Task: estimate the r²SCAN ΔSCF on r²SCAN+rVV10 geometries result for an N atom (in C4H12NSi; bonded to 2 C and Si) of the adsorbed product of the step Si-H* + SiH2(NEt2)2 → Si-SiH2(NEt2)* + HNEt2 on Si(100)-(2×1):H with H–Si–Si–H dimers (θ = 0.85 nm⁻²) (remark: its lab check passed, but had no case like this; the product may have lower forms).
Answer: N 1s XPS binding energy referred to the vacuum level of the surface before adsorption and calibrated to a single measured peak 402.80 eV

Task: estimate the RPBE on rescaled r²SCAN geometries result for N at a vacancy trap site in iridium in Fm-3m, No. 225 (remark: not checked against measurements).
Answer: common logarithm of the vacancy content per matrix atom that puts half of the N in N–vacancy complexes at 100 °C -11.4, common logarithm of the vacancy content per matrix atom that puts half of the N in N–vacancy complexes at 400 °C -6.8 and common logarithm of the vacancy content per matrix atom that puts half of the N in N–vacancy complexes at 800 °C -4.6

Q: What does PBEsol ΔSCF on r²SCAN+rVV10 geometries give for a surface Si atom (bonded to Si and 3 Ti, and to O and N of the adsorbate; 0.1 Å below the adsorbate-free surface's top heavy atom) beside reacted NO (split into N (on Si and Ti) and O (on Si and Ti)) on clean C54 TiSi2(001) surface (θ = 0.64 nm⁻²) (remark: its lab check passed, but had no case like this; the thin slab distorts; the surface is metastable, as it has a lower form; other products may be lower)?
A: The Si 2p3/2 core-level binding energy relative to EF (calibrated against one experimental peak) is 100.37 eV and the ΔBE(Si 2p3/2) vs. the substrate peak is 1.22 eV.

Q: What does scalar-relativistic CCSD(T) give for a neutral S atom interacting with a neutral Ru atom in vacuum (lowest state found, impact parameter b = 0, vs. Ecm) (remark: not checked against measurements)?
A: The classical turning point at 1 eV is 1.608 Å, the classical turning point at 3 eV is 1.547 Å, the classical turning point at 10 eV is 1.417 Å, the classical turning point at 30 eV is 1.239 Å, the classical turning point at 100 eV is 1.004 Å and the classical turning point at 1000 eV is 0.544 Å.

Q: What does r²SCAN+rVV10 give for monoclinic ZrO2, space group P21/c, doped with erbium (18.8% of cation sites) and containing 4.69% compensating oxygen vacancies (fully relaxed, single Zr26Er6O61 SQS)?
A: The crystal density is 6.292 g/cc and the effective polar optical phonon frequency is 337 cm⁻¹.

Task: estimate the harmonic transition-state theory on RPBE//rev-vdW-DF2 result for the reaction Ti(C2H5)CpCl2* + H* → TiCpCl2* + C2H6* on Al-terminated γ-TiAl(110) (remark: may include the slab's own magnetism; the barrier may be far too high, as the path may not begin at the reactant's lowest pose).
Answer: 300 °C reverse rate constant per site at unit coverages, log10(k/s⁻¹) -10.9

Q: What does r2SCAN give for an O atom (bonded to 3 In at 2.04 to 2.13 Å) (the lower in coupling of 2 such) in a-InGaZnO4 (low density, 4.75 g/cc) (quenched structure 4, no defects) (remark: such values missed their lab check; a learned potential made the glass; the sign means little, as η is near 1)?
A: The ¹⁷O NMR quadrupolar coupling parameter C_Q is -3.35 MHz and the quadrupolar asymmetry is 0.97.

Task: estimate the r²SCAN+rVV10 result for polar orthorhombic (Pca21) Hf0.5Zr0.5O2 with La on 6.25% of the cation sites and compensating vacancies on 1.56% of the O sites (on a (001) polar-phase template at -1% epitaxial strain, in its own energetically favored orientation, one Hf15Zr15La2O63 quasirandom configuration).
Answer: effective coordination number of La 6.5, mean bond length at La sites 2.387 Å, effective coordination number of Hf 6.7, mean bond length at Hf sites 2.126 Å, effective coordination number of Zr 6.6 and mean bond length at Zr sites 2.134 Å

Q: What does r²SCAN+rVV10 give for the reaction Si-C + NH3 → Si-NH2 + H-C of one molecule with one Si-C bond in amorphous SiOC (9 at.% C, no H, modeled as Si42C10O64) (at one 2.05 Å bond picked for a low transition state, with the attacked Si bonded to 2 O and 2 C, and the leaving C to 4 Si at angles of 100°, 101° and 113° to the bond, in the product) (remark: the glass is a bond-switching model)?
A: The separation between the Si under attack and the departing C is 3.40 Å, the distance of the molecule's nitrogen atom from the attacked silicon atom is 1.72 Å, the distance between the N of the molecule and the transferred H is 4.00 Å and the internuclear distance r from the migrating H to the leaving-group C is 1.10 Å.

Task: estimate the r²SCAN+rVV10 result for layered hexagonal (held flat) Al0.75Sc0.25N with La on 16.7% of the cation sites (clamped to the wurtzite phase's (0001) plane at +3% biaxial strain, one quasi-random Al28Sc12La8N48 cell).
Answer: mean Al charge state from Bader partitioning, positive for electron loss 2.48 e, mean La charge state from Bader partitioning, positive for electron loss 1.78 e, mean Sc charge state from Bader partitioning, positive for electron loss 1.87 e and mean N charge state from Bader partitioning, positive for electron loss -2.21 e

Q: What does RPBE//rev-vdW-DF2 give for PH adsorbed on Si-terminated PtSi(011) (axes b < a < c) (remark: the same calculation in rev-vdW-DF2 missed its lab check)?
A: The E_f (vs. PH3(g), H2(g)) is -0.20 eV.

Q: What does RPBE on r²SCAN geometries give for a Mo_{i} center in pentatitanium trisilicide in P63/mcm, No. 193 (remark: not checked against measurements; a lower, disordered structure isn't counted; it pushes an atom of Si off its site)?
A: The dissolution energy of Mo, referenced to bulk Mo is 2.55 eV.

Task: estimate the transition-state theory on r²SCAN+rVV10 result for the reaction Si(nBu)(OH)3 → C4H11O3Si* + H* (by O-H scission, opening one of the surface's Si-O bonds; Si(nBu)(OH)3 = butyltrihydroxysilane) on methylated a-SiO2 representing SiOCH, with surface densities of 2.8 nm⁻² for Si-CH3 and 1.4 nm⁻² for OH (A = 1.45 nm², P = 10 Pa) (remark: this method missed its lab check on sticking probabilities; one patch of a glass that a learned potential made; the slab may have a lower form).
Answer: Arrhenius activation energy Ea with the adsorbed state as initial state, T = 250 °C 0.76 eV, log10 of the pre-exponential factor for the reaction from the adsorbed state in s⁻¹ at 250 °C 12.5, log10 of the first-order rate constant for reaction of the adsorbed species, in s⁻¹, at 250 °C 5.1, log10(k_−1/s⁻¹) for the reverse step at 250 °C 1.1 and log10 of the forward rate per site in s⁻¹ at 250 °C, ignoring the reverse reaction -0.7

Q: What does LAK on r²SCAN geometries give for an In atom (bonded to 6 O; 3.68 Å from the defect) at an O vacancy holding one H (charge +1; as H on metal; the missing O was bonded to 3 In; nearest metals In at 2.0 Å, In at 2.1 Å, In at 2.2 Å, In at 3.7 Å and In at 3.7 Å) in amorphous In-Ga oxide (In:Ga = 3:1) (remark: such values missed their lab check, which had only other elements; a learned potential made the glass)?
A: The ¹¹⁵In nuclear quadrupole coupling constant (C_Q) is -245 MHz.

Task: estimate the ωB97M-V/SMD//B3LYP-D4 with no outer waters result for [CrF3(OH)2(H2O)]²⁻(aq) (spin-3/2 octahedral complex).
Answer: minimum Cr–F Wiberg bond order 0.35, highest Wiberg bond index (WBI) between Cr and F 0.40, lowest Cr–hydroxide bond order (Wiberg) 0.47, largest Cr–O(hydroxo) Wiberg bond index 0.53 and WBI(Cr–OH₂) 0.20

Task: estimate the B2GP-PLYP-D3(BJ)//ωB97X-D3(BJ) result for gaseous MnH(CO) (name: carbonylhydridomanganese) (remark: not checked against measurements; spin-contaminated).
Answer: vertical ionization potential 6.98 eV, AIE 6.40 eV, VEA 0.49 eV, EA (adiabatic) 0.56 eV and anion VDE 0.55 eV

Q: What does r²SCAN+rVV10//rev-vdW-DF2 give for solid Ti(C13H21)(Me)3 (C13H21 has SMILES CC(C)(C)c1cc[c-](C(C)(C)C)c1) (molecular crystal, space group P21/c, 4 formula units per primitive cell, hypothetical packing copied from the Hf analogue) (remark: the same calculation in rev-vdW-DF2 missed its lab check on differences between like compounds)?
A: The electronic sublimation energy (no vibrational corrections) is 100.4 kJ/mol and the Δ_subH at 298 K (approximated by static Δ_subE − 2RT) is 95.5 kJ/mol.

Task: estimate the CCSD(T)//PBE0-D3(BJ) result for the gas-phase reaction RuCl2(CO)3 → RuCl2(CO)2 + CO (remark: not checked against measurements).
Answer: enthalpy change for the reaction at 298 K 128.6 kJ/mol

Task: estimate the r2SCAN result for Sc-doped wurtzite GaN with Sc on 50% of cation sites ((0001)-oriented film at +2% biaxial strain, single Ga24Sc24N48 special quasirandom structure) (remark: not checked against measurements).
Answer: unit-cell edge length a 3.451 Å and unit-cell dimension along the c axis 4.954 Å

Q: What does a collision-limit estimate on ωB97M(2)//PBE0-D3(BJ) with Lindemann falloff give for the gas-phase reaction Al(CH2CHCH2)I2 → Al(CH2CHCH2)I + I (remark: not checked against measurements)?
A: The log10 of an upper bound on the rate constant in s⁻¹ at 300 °C, in 100 Pa of N2 is -13.9.

Task: estimate the HSE06 (partly with r²SCAN force constants) + T-matrix and Boltzmann transport result for H on O's site in bixbyite In2O3 in Ia-3 (charge +1, no free-carrier scattering, 1e20 defects/cm³, 300 K, relaxation-time approximation) (remark: the same calculation in r2SCAN missed its lab check on dopants that give free carriers; the defect's scattering is probably a little low; rough, as an atom is too loosely held to be harmonic).
Answer: phonon frequency at 50% cumulative lattice thermal conductivity 1.2 THz and phonon mean free path at 50% cumulative thermal conductivity 140 nm

Q: What does ωB97M-V/SMD//B3LYP-D4 with no outer waters give for aqueous [Cu(C10H12N2O8)]²⁻ (distorted octahedral, doublet, ligand bound by 2 amine N and 4 carboxyl O; ligand, in any protonation state: ethylenediaminetetraacetate)?
A: The energy of the highest occupied molecular orbital is -8.419 eV, the E_LUMO (possibly a diffuse state) is 0.148 eV, the implicit solvation energy is -767.1 kJ/mol and the μ about the COM is 19.84 D.

Task: estimate the B2GP-PLYP-D3(BJ)//ωB97X-D3(BJ) result for the gas-phase dissociation n-C3F7OCH3 → C2F5 + CH3OCF2 (parent molecule: heptafluoropropyl methyl ether) (remark: not checked against measurements).
Answer: ΔE_diss(0 K) 3.79 eV

Q: What does ωB97M-V//r²SCAN+rVV10 give for HF on amorphous Al2O3 with 7.2 OH/nm² (undissociated, 0.90 molecules/nm²) (remark: not checked against measurements; one small patch, and a learned potential made the glass; the surface is metastable, as it has a lower form; at best metastable, as a reacted form is lower in r2SCAN+rVV10)?
A: The adsorption energy (negative if bound) is -0.80 eV.

Task: estimate the HSE06 ΔSCF result for a Si atom (bonded to 2 N at 1.75 to 1.80 Å and 2 Si at 2.31 to 2.47 Å; 1.2 Å into the Si from the interface) in a stack of Si3N4 on Si(001) (remark: atoms' shifts narrowly missed their lab check; one small model of the interface; the frozen core made Si's shifts 12% too large in test molecules).
Answer: silicon 2p binding energy minus its average over the interior of the Si layer 1.43 eV

Q: What does rev-vdW-DF2 give for SiH2Cl2 adsorbed on the (111) facet of NiSi2 with Si as the terminating layer (remark: this method missed its lab check)?
A: The adsorption energy E_ads (negative = bound) is -0.36 eV and the formation energy taking HCl(g), SiH4(g) and H2(g) as reference states is -1.95 eV.

Q: What does r²SCAN+rVV10 give for one H2 molecule in H-containing amorphous SiOCN (11 at.% H, simulated as Si40O40N18C10H14) (static, min.-energy site, 1 cell, d(center–nearest atom) = 2.95 Å in pristine glass, min. contact d(H···H) = 2.84 Å) (remark: the glass is a bond-switching model)?
A: The harmonic vibrational frequency of the guest's highest mode with the glass atoms frozen is 4340 cm⁻¹, the harmonic wavenumber ν̃ of the 2nd highest guest mode in a rigid glass matrix is 260 cm⁻¹, the 3rd highest harmonic frequency of the guest (host atoms fixed) is 170 cm⁻¹ and the 4th highest harmonic normal-mode frequency of the gas species with the glass network fixed is 150 cm⁻¹.

Task: estimate the B2GP-PLYP-D3(BJ)//ωB97X-D3(BJ) result for the gas-phase dissociative ionization e⁻ + TaCl4(NEtMe) → TaCl4⁺ + NEtMe + 2 e⁻ (remark: not checked against measurements).
Answer: thermodynamic energy threshold E_thr at 0 K 10.52 eV

Q: What does PBEsol (partly with r²SCAN force constants) + T-matrix and Boltzmann transport give for a F_{As} center in gallium monoarsenide (q = +2, F relaxed off-site, no electron–phonon scattering) (remark: the same calculation in r2SCAN missed its lab check on dopants that give free carriers; the defect's scattering is probably a little low)?
A: The n_defect for a 10% reduction in κL at room temperature is 3.8e+18 cm⁻³ and the n_defect for a 50% reduction in κL at room temperature is 6.2e+19 cm⁻³.

Q: What does ωB97M-V/C-PCM//B3LYP-D4 give for aq. H2O2 oxidation of Ge(GeH3)(SiH3)(OH)-SiH3 (Ge-Si bond, SiGe cluster model) (3 extra explicit H2O, [etchant] = 1 M, multistep oxidation pathway) (remark: this method missed its lab check)?
A: The ΔG of the reactant complex vs. separated reactants (25 °C) is 23.3 kJ/mol, the first transition-state Gibbs energy referenced to infinitely separated reactants (silicon–oxygen bond formation and 2 hydrogen transfers, 25 °C) is 83.5 kJ/mol, the Gibbs free energy of the first intermediate (bond intact) relative to the separated reactants at 25 °C is 44.5 kJ/mol, the Gibbs free energy of the second intermediate (bond cleaved, nothing in its place) relative to the separated reactants at 25 °C is 41.0 kJ/mol, the Gibbs energy of the third transition state relative to the separated reactants (Ge-O forms and O-O breaks, 25 °C) is 66.5 kJ/mol and the Gibbs free energy of the product complex relative to the separated reactants at 25 °C is -425.9 kJ/mol.

Q: What does r²SCAN+rVV10 give for Cu(111) slab, initially bare, with H surface coverage of 1.5 atoms per square nanometre (surface area of 0.66 nm² per cell)?
A: The avg. Bader charge of H(ads) (fcc hollow, bound to 3 Cu) is -0.30 e and the mean H–Cu bond distance for H adsorbed in an fcc hollow and coordinated to 3 Cu is 1.728 Å.

Q: What does LDA give for Ca and Si co-doped wurtzite AlN (8.33% and 8.33% of cation sites, respectively) ((0001)-oriented film at +1% biaxial strain, single Al40Ca4Si4N48 special quasirandom structure) (remark: not checked against measurements)?
A: The longitudinal wave velocity along the c axis at constant electric displacement is 10.09 km s⁻¹.